Q: What does HSE06 give for KNiScCl$_{6}$ (space group P312, #149)?
A: The size of the largest magnetic moment inside any nickel atomic sphere is 1.70 μ_B.

Task: estimate the r2SCAN result for Sc2NiPtC (space group P4/mmm) (remark: metallic, and in good metals electrons carry most of the heat).
Answer: B/G 2.15, longitudinal wave speed c$_{L}$ 5.56 km/s, speed of sound (transverse waves) 2.98 km/s, mean sound velocity v$_{m}$ 3.32 km/s, Debye temperature 402 K and minimal lattice thermal conductivity (k$_{min}$) 1.1 W/m-K

Task: estimate the r2SCAN result for Ag$_{5}$Au$_{6}$Sn (space group Immm, #71).
Answer: D(E$_{F}$) with spin-orbit interaction 0.29 per eV per atom

Q: What does r2SCAN give for Ag$_{2}$BeSiO$_{4}$ (space group Pca2$_{1}$, #29)?
A: The electron DOS effective mass is 0.46 m_e, the 300 K effective density of conduction-band states N$_{C}$ is 7.8e+18 cm^-3, the energy of the next conduction band above the lowest one is 0.67 eV, the effective mass of a hole (m*$_{h}$) is 3.1 m_e, the m$_{h}$* (DOS) is 2.7 m_e and the N$_{v}$ at room temperature is 1.1e+20 cm^-3.

Q: What does r2SCAN give for LaAgGa$_{2}$ (space group Cmcm, #63)?
A: The number of 5d electrons per lanthanum atom in filled states is 2.3, the centre of gravity of the occupied La 5d states with respect to the Fermi energy is -2.41 eV, the number of 4f electrons per lanthanum atom in filled states is 0.2, the centre of gravity of the occupied La 4f states with respect to the Fermi energy is -1.69 eV, the number of 4d electrons per silver atom in filled states is 9.7 and the centre of gravity of the occupied Ag 4d states with respect to the Fermi energy is -5.21 eV.

Task: estimate the r²SCAN+rVV10 result for BiGaCl4 (space group C2/c).
Answer: mean Bader basin volume V$_{Bader}$ of Ga 24.5 Å³, mean Bader basin volume V$_{Bader}$ of Bi 20.4 Å³ and mean Bader basin volume V$_{Bader}$ of Cl 34.0 Å³

Q: What does r2SCAN give for La6Pd5Pt (space group Immm)?
A: The mean Bader basin volume V$_{Bader}$ of La is 22.0 Å³, the mean Bader basin volume V$_{Bader}$ of Pd is 26.9 Å³ and the mean Bader basin volume V$_{Bader}$ of Pt is 29.4 Å³.

Task: estimate the r²SCAN+rVV10 result for Cs$_{6}$Au$_{2}$I$_{2}$Br (space group C2/m, #12).
Answer: saturation magnetization 0.019 T and spin polarization ratio at the Fermi level 16 %

Q: What does r²SCAN+rVV10 shifted to the HSE06 gap give for LaHCl$_{2}$ (space group R3m, #160)?
A: The long-wavelength limit of the optical refractive index n$_{∞}$ is 1.92, the electronic contribution to the dielectric constant is 3.68, the optical constant n at 589 nm is 1.96, the birefringence in the long-wavelength limit is 0.127, the Δn(589 nm) is 0.141 and the Abbe's number is 31.

Task: estimate the r²SCAN+U result for Sr$_{3}$Co$_{2}$O$_{6}$ (space group C2, #5).
Answer: atomic volume 13.4 Å³/atom

Task: estimate the r²SCAN shifted to the HSE06 gap result for CsGdBeF$_{6}$ (space group P2$_{1}$/m, #11).
Answer: direct absorption onset at α = 1 μm⁻¹ 9.73 eV, calculated excess of the optical onset over the energy gap 0.12 eV, direct absorption onset at α = 10 μm⁻¹ 9.89 eV, linear absorption coefficient (direct transitions, 589 nm) 0.00 per μm and maximum theoretical PV efficiency for a 0.5-micrometer-thick absorber (direct absorption only) 0.0 %

Task: estimate the r2SCAN result for LaAu$_{8}$Ga$_{4}$ (space group I4/mmm, #139).
Answer: number of 5d electrons per lanthanum atom in filled states 2.2, centre of gravity of the occupied La 5d states with respect to the Fermi energy -3.14 eV, number of 4f electrons per lanthanum atom in filled states 0.2, centre of gravity of the occupied La 4f states with respect to the Fermi energy -2.77 eV, number of 5d electrons per gold atom in filled states 9.6 and centre of gravity of the occupied Au 5d states with respect to the Fermi energy -4.83 eV